Simulation summary

crystal; case; functional; remark; result
bare a-HfO2; "reaction Ru(tmm)(CO)3 → Ru(tmm)(CO)2* + CO (Ru(tmm)(CO)3 = tricarbonyl(trimethylenemethane)ruthenium) at a full inhibitor layer of butanethiol (bound by BuSH → C4H9S* + H*; 0.8 per nm²), surface cell area 1.19 nm², p = 10 Pa"; transition-state theory on r2SCAN+rVV10; "not checked against measurements; from a constrained structure, not a true saddle; one patch of a glass that a learned potential made; with estimated vibrations"; "log10(net TOF / s⁻¹) at 150 °C, without competing reactions -12.3; log10(net TOF / s⁻¹) at 250 °C, without competing reactions -9.6; log10(net TOF / s⁻¹) at 350 °C, without competing reactions -8.2"
bare tungsten(110); "reaction C8H20NSi* → CH2* + C7H18NSi* at a full inhibitor layer of (tert-butyl)(dimethylamino)dimethylsilane (bound by SiMe2(tBu)(NMe2) → SiC8H20N* + ½ H2; 2.0 per nm²), 1.48 nm² supercell"; transition-state theory on rev-vdW-DF2//r2SCAN+rVV10; "r2SCAN+rVV10 missed its lab check on layers' densities and losses; faster ways of decomposing weren't searched; the product can fall back, so it assumes a further step that takes 1 s; the products may lie far above their lowest places; with estimated vibrations"; "log10(net TOF / s⁻¹) at 150 °C, without competing reactions 1.2; log10(net TOF / s⁻¹) at 250 °C, without competing reactions 0.9; log10(net TOF / s⁻¹) at 350 °C, without competing reactions 0.7; log10(net TOF / s⁻¹) at 450 °C, without competing reactions 0.5"
hydroxylated m-ZrO2(-111) with 4.5 bridging OH/nm²; reaction Ru(acac)2(CO)2 → Ru(acac)(CO)2* + acac* (Ru(acac)2(CO)2 = bis(acetylacetonato)dicarbonylruthenium), surface cell area 1.33 nm², p = 10 Pa; transition-state theory on r2SCAN+rVV10; "this method missed its lab check on sticking probabilities; a higher saddle may lie on the way; crowded by its periodic images; includes a rearrangement of the surface; the adsorbed molecule has a nearly broken bond; the product can fall back, so it assumes a further step that takes 1 s"; "log10(net TOF / s⁻¹) at 150 °C, without competing reactions -3.0; log10(net TOF / s⁻¹) at 250 °C, without competing reactions 0.2; log10(net TOF / s⁻¹) at 350 °C, without competing reactions -0.1; log10(net TOF / s⁻¹) at 450 °C, without competing reactions -2.4"
bare ruthenium(0001); "reaction RuO4 → RuO4* (between the inhibitors) at a full inhibitor layer of ethanethiol (bound by EtSH → C2H5S* + ½ H2; 6.3 per nm²), surface cell area 1.57 nm², p = 10 Pa"; transition-state theory on r2SCAN+rVV10; "not checked against measurements; each molecule is taken to wait as the bound ion; from a constrained structure, not a true saddle; the adsorbed precursor is ionized, so this holds only at about one per cell; the inhibitors move aside, over an unknown barrier; the top may be a constrained point on the way into the layer; with estimated vibrations"; "log10(net TOF / s⁻¹) at 150 °C, without competing reactions -0.4; log10(net TOF / s⁻¹) at 250 °C, without competing reactions 1.8; log10(net TOF / s⁻¹) at 350 °C, without competing reactions 2.8"
bare Cu(111); "reaction Ru(chd)(CO)3 → Ru(chd)(CO)2* + CO* (Ru(chd)(CO)3 = tricarbonyl(1,3-cyclohexadiene)ruthenium) at a full inhibitor layer of aniline (bound by aniline → C6H6N* + ½ H2; 5.4 per nm²), less one molecule per cell,, 1.48 nm² cell, gas at 10 Pa"; transition-state theory on r2SCAN+rVV10; "not checked against measurements; from a constrained structure, not a true saddle; the final products' energy is unknown; with estimated vibrations"; "log10(net TOF / s⁻¹) at 150 °C, without competing reactions -33.3; log10(net TOF / s⁻¹) at 250 °C, without competing reactions -27.3; log10(net TOF / s⁻¹) at 350 °C, without competing reactions -23.1"
a-SiO2 with a surface OH coverage of 4.1 per nm²; "reaction O-H* + CoCp(CO)2 → O-Co(CO)2* + CpH (CoCp(CO)2 = dicarbonyl(cyclopentadienyl)cobalt) at a full inhibitor layer of acetic acid (bound by AcOH + OH* → C2H3O2* + H2O; 3.4 per nm²), surface cell area 1.45 nm², p = 10 Pa"; transition-state theory on HSE06-D3(BJ)//r2SCAN+rVV10; "not checked against measurements; from a constrained structure, not a true saddle; one patch of a glass that a learned potential made; the slab has a lower form; with estimated vibrations"; "log10(net TOF / s⁻¹) at 150 °C, without competing reactions -30.0; log10(net TOF / s⁻¹) at 250 °C, without competing reactions -24.3; log10(net TOF / s⁻¹) at 350 °C, without competing reactions -20.5"
bare (100) face of TiN; "reaction [C6H6N]* + Mo(PhEt)2 → [C6H6N]Mo(PhEt)* + PhEt (Mo(PhEt)2 = bis(ethylbenzene)molybdenum) at a full inhibitor layer of aniline (bound by aniline → C6H6N* + ½ H2; 4.5 per nm²), less one molecule per cell,, surface cell area 1.78 nm², p = 10 Pa"; transition-state theory on rev-vdW-DF2//r2SCAN+rVV10; "not checked against measurements; a higher saddle may lie on the way; a structure isn't fully relaxed; no saddle was found; the products lie above the transition state; with estimated vibrations"; "log10(net TOF / s⁻¹) at 150 °C, without competing reactions -11.4; log10(net TOF / s⁻¹) at 350 °C, without competing reactions -7.3"
clean C54-TiSi2(001); "reaction C5H13O2Si* + H2O → C5H14O2Si + OH* at a full inhibitor layer of trimethoxy(propyl)silane (bound by Si(nPr)(OMe)3 → SiC5H13O2* + CH3O*; 1.3 per nm²), surface cell area 1.57 nm², p = 10 Pa"; transition-state theory on optB88-vdW//r2SCAN+rVV10; "r2SCAN+rVV10 missed its lab check on layers' densities and losses; the slab has a lower form"; "log10(net TOF / s⁻¹) at 150 °C, without competing reactions 2.3; log10(net TOF / s⁻¹) at 250 °C, without competing reactions 3.6; log10(net TOF / s⁻¹) at 350 °C, without competing reactions 3.3; log10(net TOF / s⁻¹) at 450 °C, without competing reactions 3.1"
bare Mo(110); "reaction [C8H17O3P]H* + MoO2Cl2 → [C8H17O3P]MoOCl2(OH)* at a full inhibitor layer of octylphosphonic acid (bound by OctPO3H2 → PC8H18O3* + ½ H2; 5.9 per nm²), less one molecule per cell,, 1.54 nm² cell, gas at 10 Pa"; transition-state theory on r2SCAN+rVV10; "not checked against measurements; an unconfirmed saddle; other bonds change too; the product can fall back, so it assumes a further step that takes 1 s; the reference layer relaxed to a lower form; with estimated vibrations"; "log10(net TOF / s⁻¹) at 250 °C, without competing reactions -7.5; log10(net TOF / s⁻¹) at 400 °C, without competing reactions -9.0; log10(net TOF / s⁻¹) at 550 °C, without competing reactions -9.9"
amorphous RuO2 film on Ru(0001) bearing 3.8 OH/nm² (model of the native oxide on Ru); "reaction C4H9S* → C4H8 + S* + H* at a full inhibitor layer of butanethiol (bound by BuSH + OH* → C4H9S* + H2O; 3.8 per nm²), 1.57 nm² supercell"; transition-state theory on rev-vdW-DF2//r2SCAN+rVV10; "r2SCAN+rVV10 missed its lab check on layers' densities and losses; its electronic state is in doubt; one patch of a glass that a learned potential made; the loss may only thin the layer"; "log10(net TOF / s⁻¹) at 150 °C, without competing reactions -4.9; log10(net TOF / s⁻¹) at 250 °C, without competing reactions -1.4; log10(net TOF / s⁻¹) at 350 °C, without competing reactions 0.9; log10(net TOF / s⁻¹) at 450 °C, without competing reactions 2.7"
amorphous MoO3 with 4.1 OH per nm² (a model of molybdenum's native oxide), carrying the product of MoOCl4 → MoOCl3* + Cl*; reaction MoOCl3* + H2 → MoHOCl2* + HCl, surface cell area 1.46 nm², p = 10 Pa; transition-state theory on HSE06-D3(BJ)//r2SCAN+rVV10; "not checked against measurements; a higher saddle may lie on the way; a lower path may exist; one patch of a glass that a learned potential made; the precursor's own reaction is doubtful"; "log10(net TOF / s⁻¹) at 150 °C, without competing reactions -13.5; log10(net TOF / s⁻¹) at 250 °C, without competing reactions -10.5; log10(net TOF / s⁻¹) at 350 °C, without competing reactions -8.4; log10(net TOF / s⁻¹) at 450 °C, without competing reactions -6.9"
hydroxylated rutile SnO2(110) surface, terminal OH density 4.7 nm⁻² and bridging OH density 4.7 nm⁻²; "reaction O-H* + Ru(tmm)(CO)3 → O-Ru(CO)3(tmm·H)* (Ru(tmm)(CO)3 = tricarbonyl(trimethylenemethane)ruthenium) at a full inhibitor layer of (dimethylamino)trimethylsilane (bound by SiMe3(NMe2) + H* → SiC3H9* + C2H7N; 2.3 per nm²), less one molecule per cell,, surface cell area 1.29 nm², p = 10 Pa"; transition-state theory on optB88-vdW//r2SCAN+rVV10; "not checked against measurements; sensitive to the slab's thickness; the product can fall back, so it assumes a further step that takes 1 s; with estimated vibrations"; "log10(net TOF / s⁻¹) at 150 °C, without competing reactions -6.3; log10(net TOF / s⁻¹) at 250 °C, without competing reactions -7.2; log10(net TOF / s⁻¹) at 350 °C, without competing reactions -8.3"
bare (110) face of NiAl; "reaction [C4H9S]* + MoCl5 → Cl* + [C4H9S]MoCl4 at a full inhibitor layer of butanethiol (bound by BuSH → C4H9S* + ½ H2; 6.5 per nm²), less one molecule per cell,, surface cell area 0.92 nm², p = 10 Pa"; transition-state theory on r2SCAN+rVV10; "not checked against measurements; a lower path may exist; each molecule is taken to wait as the bound ion; from a constrained structure, not a true saddle; the adsorbed precursor is ionized, so this holds only at about one per cell; the reference layer relaxed to a lower form; the top may be a constrained point on the way into the layer; with estimated vibrations"; "log10(net TOF / s⁻¹) at 250 °C, without competing reactions -0.6; log10(net TOF / s⁻¹) at 400 °C, without competing reactions 0.9; log10(net TOF / s⁻¹) at 550 °C, without competing reactions 0.6"
Co native oxide surface model: wurtzite CoO(0001), 5.7 OH/nm², all bridging; "reaction O-[C3H9Si]* + HfCl4 → O-HfCl3* + [C3H9Si]Cl at a full inhibitor layer of (dimethylamino)trimethylsilane (bound by SiMe3(NMe2) + H* → SiC3H9* + C2H7N; 2.8 per nm²), surface cell area 1.40 nm², p = 10 Pa"; transition-state theory on rev-vdW-DF2//r2SCAN+rVV10; "not checked against measurements; other bonds change too; this method nearly closes the oxide's gap; with estimated vibrations"; "log10(net TOF / s⁻¹) at 150 °C, without competing reactions -15.7; log10(net TOF / s⁻¹) at 250 °C, without competing reactions -13.2; log10(net TOF / s⁻¹) at 350 °C, without competing reactions -11.5"
hydroxylated (0001) face of hexagonal La2O3 at an areal OH density of 10.0 nm⁻²; reaction Ru(tmm)(CO)3 → Ru(tmm)(CO)2* + CO (Ru(tmm)(CO)3 = tricarbonyl(trimethylenemethane)ruthenium), surface cell area 1.20 nm², p = 10 Pa; transition-state theory on ωB97M-V//r2SCAN+rVV10; "r2SCAN+rVV10 missed its lab check on sticking probabilities; a lower path may exist; includes a rearrangement of the surface; other bonds change too; the slab has a lower form; the surface has many forms, and lower ones may exist; with estimated vibrations"; "log10(net TOF / s⁻¹) at 150 °C, without competing reactions -11.5; log10(net TOF / s⁻¹) at 250 °C, without competing reactions -9.6; log10(net TOF / s⁻¹) at 350 °C, without competing reactions -8.2; log10(net TOF / s⁻¹) at 450 °C, without competing reactions -7.2"
a-Al2O3 with a surface OH coverage of 7.2 per nm²; "reaction MoCl5 → MoCl4* + Cl* at a full inhibitor layer of trimethoxy(phenyl)silane (bound by SiPh(OMe)3 + H* → SiC8H11O2* + CH4O; 1.8 per nm²), surface cell area 1.11 nm², p = 10 Pa"; transition-state theory on rev-vdW-DF2//r2SCAN+rVV10; "not checked against measurements; from a constrained structure, not a true saddle; in the adsorbed product the ligand only bridges to the surface; no saddle was found; one patch of a glass that a learned potential made; the product can fall back, so it assumes a further step that takes 1 s; the slab has a lower form; with estimated vibrations"; "log10(net TOF / s⁻¹) at 250 °C, without competing reactions -7.1; log10(net TOF / s⁻¹) at 400 °C, without competing reactions -8.6; log10(net TOF / s⁻¹) at 550 °C, without competing reactions -9.5"
bare Pnma-NiSi(010) (b < a, c); "reaction [C6H5N]H* + Ru(EtCp)2 → [C6H5N]Ru(EtCp)* + EtCpH (Ru(EtCp)2 = bis(ethylcyclopentadienyl)ruthenium) at a full inhibitor layer of aniline (bound by aniline → C6H6N* + H*; 2.7 per nm²), less one molecule per cell,, surface cell area 1.13 nm², p = 10 Pa"; transition-state theory on optB88-vdW//r2SCAN+rVV10; "not checked against measurements; crowded by its periodic images; from a constrained structure, not a true saddle; the final products' energy is unknown; the slab has a lower form; with estimated vibrations"; "log10(net TOF / s⁻¹) at 150 °C, without competing reactions -34.0; log10(net TOF / s⁻¹) at 250 °C, without competing reactions -25.9; log10(net TOF / s⁻¹) at 350 °C, without competing reactions -21.9"
hydroxylated wurtzite ZnO(0001), with 5.6 bridging OH per nm²; "reaction O-[C3H9Si]* + Ru(EtCp)2 → O-Ru(EtCp)* + [C3H9Si]EtCp (Ru(EtCp)2 = bis(ethylcyclopentadienyl)ruthenium) at a full inhibitor layer of (dimethylamino)trimethylsilane (bound by SiMe3(NMe2) + H* → SiC3H9* + C2H7N; 2.8 per nm²), 1.44 nm² cell, gas at 10 Pa"; transition-state theory on optB88-vdW//r2SCAN+rVV10; "not checked against measurements; from a constrained structure, not a true saddle; the final products' energy is unknown; the polar slab has an unscreened field; with estimated vibrations"; "log10(net TOF / s⁻¹) at 150 °C, without competing reactions -63.3; log10(net TOF / s⁻¹) at 250 °C, without competing reactions -51.3; log10(net TOF / s⁻¹) at 350 °C, without competing reactions -43.2"
a-Si3N4 with 4.3 NH2/nm² and 4.3 NH/nm²; reaction N-H* + Ir(acac)3 → N-Ir(acac)2* + Hacac (Ir(acac)3 = tris(acetylacetonato)iridium), surface cell area 2.33 nm², p = 10 Pa; transition-state theory on HSE06-D3(BJ)//r2SCAN+rVV10; "r2SCAN+rVV10 missed its lab check on sticking probabilities; its edge-sharing tetrahedra may be unusually reactive; one patch of a glass that a learned potential made; the slab has a lower form"; "log10(net TOF / s⁻¹) at 150 °C, without competing reactions -11.3; log10(net TOF / s⁻¹) at 250 °C, without competing reactions -9.8; log10(net TOF / s⁻¹) at 350 °C, without competing reactions -8.8; log10(net TOF / s⁻¹) at 450 °C, without competing reactions -8.0"
Si(100)-2×1 fully covered by H–Si–Si–NH2 dimers with the same orientation along the row; reaction N-H* + MoOCl4 → N-MoOCl3* + HCl, surface cell area 1.18 nm², p = 10 Pa; transition-state theory on rev-vdW-DF2//r2SCAN+rVV10; "this method missed its lab check on sticking probabilities; an electron probably moves on adsorption; the adsorbed by-product has given its proton to another atom; the path was followed in a higher electronic state"; "log10(net TOF / s⁻¹) at 150 °C, without competing reactions 4.2; log10(net TOF / s⁻¹) at 250 °C, without competing reactions 4.1; log10(net TOF / s⁻¹) at 350 °C, without competing reactions 3.7; log10(net TOF / s⁻¹) at 450 °C, without competing reactions 3.1"
H-terminated Ge(100)-(2×1), one H per surface dimer atom; reaction Ge-H* + MoOCl4 → Ge-Cl* + MoHOCl3, surface cell area 1.28 nm², p = 10 Pa; transition-state theory on HSE06-D3(BJ)//r2SCAN+rVV10; "r2SCAN+rVV10 missed its lab check on sticking probabilities; an electron probably moves on adsorption; its electronic state is in doubt"; "log10(net TOF / s⁻¹) at 150 °C, without competing reactions 1.4; log10(net TOF / s⁻¹) at 250 °C, without competing reactions 1.8; log10(net TOF / s⁻¹) at 350 °C, without competing reactions 1.5; log10(net TOF / s⁻¹) at 450 °C, without competing reactions 1.3"